{"formula": "cubic AuCl₆Fr₂Sb", "sg": "Fm-3m, No. 225", "xc": "r2SCAN+rVV10", "electric field gradient (EFG) Vzz at francium nuclei [×10²¹ V/m²]": 0.00, "electric field gradient (EFG) Vzz at gold nuclei [×10²¹ V/m²]": 0.00, "electric field gradient (EFG) Vzz at antimony nuclei [×10²¹ V/m²]": 0.00, "electric field gradient (EFG) Vzz at chlorine nuclei [×10²¹ V/m²]": 15.8, "(Vxx − Vyy)/Vzz at the Cl site": 0.00, "magnitude of the Cl quadrupole coupling constant [MHz]": 31.2}
{"formula": "monoclinic AsLa₄PTe₂", "sg": "P2/m, No. 10", "xc": "r2SCAN+rVV10", "electric field gradient (EFG) Vzz at arsenic nuclei [×10²¹ V/m²]": 0.97, "(Vxx − Vyy)/Vzz at the As site": 0.10, "magnitude of the As quadrupole coupling constant [MHz]": 7.28, "position of the highest-frequency peak in the arsenic NQR spectrum [MHz]": 3.65, "electric field gradient (EFG) Vzz at phosphorus nuclei [×10²¹ V/m²]": 0.38, "(Vxx − Vyy)/Vzz at the P site": 0.09}
{"formula": "orthorhombic Cu₅Ga₂Pd", "sg": "Pbam, No. 55", "xc": "r²SCAN", "electric field gradient (EFG) Vzz at palladium nuclei [×10²¹ V/m²]": -5.67, "(Vxx − Vyy)/Vzz at the Pd site": 0.26, "magnitude of the Pd quadrupole coupling constant [MHz]": 90.6, "position of the highest-frequency peak in the palladium NQR spectrum [MHz]": 26.8, "electric field gradient (EFG) Vzz at gallium nuclei [×10²¹ V/m²]": 2.08, "(Vxx − Vyy)/Vzz at the Ga site": 0.39}
{"formula": "Bi2CuInSe5", "sg": "Cmc21", "xc": "r2SCAN+rVV10", "electric field gradient (EFG) Vzz at copper nuclei [×10²¹ V/m²]": -1.64, "(Vxx − Vyy)/Vzz at the Cu site": 0.95, "magnitude of the Cu quadrupole coupling constant [MHz]": 8.71, "position of the highest-frequency peak in the copper NQR spectrum [MHz]": 4.97, "electric field gradient (EFG) Vzz at indium nuclei [×10²¹ V/m²]": 9.50, "(Vxx − Vyy)/Vzz at the In site": 0.30}
{"formula": "orthorhombic Al₃MnRh₄", "sg": "Pmmm, No. 47", "xc": "r²SCAN", "electric field gradient (EFG) Vzz at manganese nuclei [×10²¹ V/m²]": 0.81, "(Vxx − Vyy)/Vzz at the Mn site": 0.82, "magnitude of the Mn quadrupole coupling constant [MHz]": 6.46, "position of the highest-frequency peak in the manganese NQR spectrum [MHz]": 1.76}
{"formula": "NaUTiO5", "sg": "C2/c", "xc": "r2SCAN+U", "electric field gradient (EFG) Vzz at sodium nuclei [×10²¹ V/m²]": -1.67, "(Vxx − Vyy)/Vzz at the Na site": 0.55, "magnitude of the Na quadrupole coupling constant [MHz]": 4.21, "position of the highest-frequency peak in the sodium NQR spectrum [MHz]": 2.21, "electric field gradient (EFG) Vzz at titanium nuclei [×10²¹ V/m²]": 2.53, "(Vxx − Vyy)/Vzz at the Ti site": 0.61}
{"formula": "monoclinic ClOPa", "sg": "C2/m, No. 12", "xc": "r2SCAN+rVV10", "electric field gradient (EFG) Vzz at oxygen nuclei [×10²¹ V/m²]": 1.74, "(Vxx − Vyy)/Vzz at the O site": 0.04, "magnitude of the O quadrupole coupling constant [MHz]": 1.08, "position of the highest-frequency peak in the oxygen NQR spectrum [MHz]": 0.323, "electric field gradient (EFG) Vzz at chlorine nuclei [×10²¹ V/m²]": 0.41, "(Vxx − Vyy)/Vzz at the Cl site": 0.49}
{"formula": "hexagonal AsKSn", "sg": "P6₃mc, No. 186", "xc": "r2SCAN+rVV10", "electric field gradient (EFG) Vzz at arsenic nuclei [×10²¹ V/m²]": -7.85, "(Vxx − Vyy)/Vzz at the As site": 0.00, "magnitude of the As quadrupole coupling constant [MHz]": 59.1, "position of the highest-frequency peak in the arsenic NQR spectrum [MHz]": 29.5}
{"formula": "tetragonal CaFeP", "sg": "P4/nmm, No. 129", "xc": "r2SCAN+rVV10", "electric field gradient (EFG) Vzz at phosphorus nuclei [×10²¹ V/m²]": 2.69, "(Vxx − Vyy)/Vzz at the P site": 0.00}
{"formula": "LaCrSnO6", "sg": "P-31c", "xc": "r2SCAN+U", "electric field gradient (EFG) Vzz at lanthanum nuclei [×10²¹ V/m²]": -2.35, "(Vxx − Vyy)/Vzz at the La site": 0.00, "magnitude of the La quadrupole coupling constant [MHz]": 11.7, "position of the highest-frequency peak in the lanthanum NQR spectrum [MHz]": 2.51, "electric field gradient (EFG) Vzz at chromium nuclei [×10²¹ V/m²]": -10.5, "(Vxx − Vyy)/Vzz at the Cr site": 0.00}
{"formula": "BaYAu2", "sg": "P4/mmm", "xc": "r²SCAN", "electric field gradient (EFG) Vzz at barium nuclei [×10²¹ V/m²]": -11.9, "(Vxx − Vyy)/Vzz at the Ba site": 0.00, "magnitude of the Ba quadrupole coupling constant [MHz]": 68.1, "position of the highest-frequency peak in the barium NQR spectrum [MHz]": 34.0, "electric field gradient (EFG) Vzz at yttrium nuclei [×10²¹ V/m²]": 5.03, "(Vxx − Vyy)/Vzz at the Y site": 0.00}
{"formula": "tetragonal As₄CoLa₂Rh₃", "sg": "P-4m2, No. 115", "xc": "r²SCAN", "electric field gradient (EFG) Vzz at lanthanum nuclei [×10²¹ V/m²]": -0.91, "(Vxx − Vyy)/Vzz at the La site": 0.35, "magnitude of the La quadrupole coupling constant [MHz]": 4.52, "position of the highest-frequency peak in the lanthanum NQR spectrum [MHz]": 0.956, "electric field gradient (EFG) Vzz at cobalt nuclei [×10²¹ V/m²]": -2.05, "(Vxx − Vyy)/Vzz at the Co site": 0.00}
{"formula": "MgHfCo2", "sg": "P4/mmm", "xc": "r²SCAN", "electric field gradient (EFG) Vzz at magnesium nuclei [×10²¹ V/m²]": -0.18, "(Vxx − Vyy)/Vzz at the Mg site": 0.00, "magnitude of the Mg quadrupole coupling constant [MHz]": 0.862, "position of the highest-frequency peak in the magnesium NQR spectrum [MHz]": 0.259, "electric field gradient (EFG) Vzz at hafnium nuclei [×10²¹ V/m²]": 13.2, "(Vxx − Vyy)/Vzz at the Hf site": 0.00}
{"formula": "tetragonal Ba₄F₁₀Pb", "sg": "I4/mmm, No. 139", "xc": "r²SCAN", "electric field gradient (EFG) Vzz at lead nuclei [×10²¹ V/m²]": 4.05, "(Vxx − Vyy)/Vzz at the Pb site": 0.00}
{"formula": "monoclinic Ca₂CdO₆Te", "sg": "P2₁/c, No. 14", "xc": "r²SCAN", "electric field gradient (EFG) Vzz at calcium nuclei [×10²¹ V/m²]": -2.85, "(Vxx − Vyy)/Vzz at the Ca site": 0.62, "magnitude of the Ca quadrupole coupling constant [MHz]": 2.81, "position of the highest-frequency peak in the calcium NQR spectrum [MHz]": 0.578, "electric field gradient (EFG) Vzz at cadmium nuclei [×10²¹ V/m²]": -3.37, "(Vxx − Vyy)/Vzz at the Cd site": 0.33}
{"formula": "Ba2Sr2As2O", "sg": "I4/mmm", "xc": "r2SCAN+rVV10", "electric field gradient (EFG) Vzz at barium nuclei [×10²¹ V/m²]": -3.45, "(Vxx − Vyy)/Vzz at the Ba site": 0.00, "magnitude of the Ba quadrupole coupling constant [MHz]": 19.7, "position of the highest-frequency peak in the barium NQR spectrum [MHz]": 9.85, "electric field gradient (EFG) Vzz at strontium nuclei [×10²¹ V/m²]": -12.1, "(Vxx − Vyy)/Vzz at the Sr site": 0.00}